Calculated properties

We ran r2SCAN+rVV10 on r-BN (at 4.5 GPa) (remark: doubtful: two programs disagree under rev-vdW-DF2) and found that its Tr(κL)/3 at 300 K is 354.2 W/m·K, its κ_lat ⊥ c at 300 K is 516.3 W/m·K and its mean κ_lat of the monoisotopic crystal at T = 300 K is 418.4 W/m·K. In the lab, BN (cubic, F-43m) at ambient pressure shows a thermal conductivity of 749 W/(m K) (300 K). In the lab, BN (hexagonal, P63/mmc) at ambient pressure shows a thermal conductivity of 400 W/(m K) (in the basal plane).

We ran DFT-LDA on CaLaPdAu (F4̄3m, #216) and found that its formation energy per atom is -0.8 eV per atom.